{"compound": "La2GeO4(CO3)", "space_group": "P-1", "method": "r²SCAN", "rms atomic displacement of lanthanum per Cartesian direction at 0 K [Å]": 0.034, "rms atomic displacement of germanium per Cartesian direction at 0 K [Å]": 0.035, "rms atomic displacement of carbon per Cartesian direction at 0 K [Å]": 0.051, "rms atomic displacement of oxygen per Cartesian direction at 0 K [Å]": 0.061}
{"compound": "Mg6Sn2Si", "space_group": "Immm, No. 71", "method": "r²SCAN", "rms atomic displacement of magnesium per Cartesian direction at 0 K [Å]": 0.062, "rms atomic displacement of tin per Cartesian direction at 0 K [Å]": 0.039, "rms atomic displacement of silicon per Cartesian direction at 0 K [Å]": 0.054}